Computed values

Calculations on Cr substituting for Fe (next to 8 Fe) in Fe6Si (R-3m) (1 in 24) with r2SCAN+rVV10 (remark: doubtful) yield a mean density of states in a window of roughly ±0.4 eV centred on E_F of 0.627 states/eV per atom, a spin polarisation near the Fermi level of -34.96 %, a total spin magnetic moment of the cell of 53.64 Bohr magnetons and a max. atomic spin moment m_s of 2.710 Bohr magnetons.

With DFT-HSE06, we obtain for V_Ti⁰ (site 1 of 2) in Pd₁₂Ti₃Zr (P4/mmm) (supercell size: 32 atoms) a mean density of states in a window of roughly ±0.4 eV centred on E_F of 0.225 states/eV per atom.

With DFT-HSE06, we obtain for a neutral Zn vacancy (next to 2 Rh and 8 Zn) in LaRhZn11 (P-1) (26-atom cell) a mean density of states in a window of roughly ±0.4 eV centred on E_F of 0.346 states/eV per atom.

Calculations on Cd_Pt in L1₁-ordered CuPt (dopant: Cd, 25%) with HSEsol yield a mean density of states in a window of roughly ±0.4 eV centred on E_F of 0.307 states/eV per atom.

With DFT-PBEsol, we obtain for AlW₃O₈ (P1̄) a mean density of states in a window of roughly ±0.4 eV centred on E_F of 0.307 states/eV per atom.

Calculations on Hfᵢ⁰ in ZrHf₃Mg₃ (P6₃/m) (supercell size: 28 atoms) with DFT-r2SCAN yield a mean density of states in a window of roughly ±0.4 eV centred on E_F of 0.713 states/eV per atom.

With DFT-r2SCAN, we obtain for AuPtCu₇ (Imm2) a mean density of states in a window of roughly ±0.4 eV centred on E_F of 0.293 states/eV per atom and a Pt₈Au–Cu₈Au mixing energy (Immm endmembers as reference) of -73.87 meV atom⁻¹.

Calculations on I_Te in TiSTe (P2/m) (site fraction 1/8) with optPBE-vdW yield a mean density of states in a window of roughly ±0.4 eV centred on E_F of 0.482 states/eV per atom.

Calculations on SnIr₄Sr₂Sb₃ (P4̄m2) with HSE12s yield a mean density of states in a window of roughly ±0.4 eV centred on E_F of 0.399 states/eV per atom.

Calculations on Nb_Mo in AlMoSr₂O₆ (Fm3̄m) (site fraction 1/4) with DFT-r2SCAN yield a mean density of states in a window of roughly ±0.4 eV centred on E_F of 0.208 states/eV per atom, a spin polarisation near the Fermi level of 94.15 %, a total spin magnetic moment of the cell of 3 Bohr magnetons and a max. atomic spin moment m_s of 0.633 Bohr magnetons.

With HSE03, we obtain for W₈PbTa₇ (C2/m) (widely separated impurity pair) a mean density of states in a window of roughly ±0.4 eV centred on E_F of 0.576 states/eV per atom.

Calculations on Y substituting for Hf (next to 9 Hf, 1 Mo and 4 Pd) in Hf4MoPd (P4/mmm) (1 in 16) with r2SCAN+SOC yield a mean density of states in a window of roughly ±0.4 eV centred on E_F of 1.156 states/eV per atom.

Calculations on Ga_Zn in Zn₄NbTi (F4̄3m) (site fraction 1/16) with optB88-vdW yield a mean density of states in a window of roughly ±0.4 eV centred on E_F of 0.943 states/eV per atom.

With DFT-r2SCAN, we obtain for Pb substituting for Ge in Hf2Ge (I4/mcm) (1 in 8) a mean density of states in a window of roughly ±0.4 eV centred on E_F of 0.384 states/eV per atom.

Calculations on a neutral Mg vacancy in Ba3Mg2In7 (C2/m) (36-atom cell) with vdW-DF yield a mean density of states in a window of roughly ±0.4 eV centred on E_F of 0.480 states/eV per atom.

Calculations on As substituting for P in AgCuPS4 (I-4) (1 in 5) with DFT-r2SCAN yield a mean density of states in a window of roughly ±0.4 eV centred on E_F of 0.576 states/eV per atom.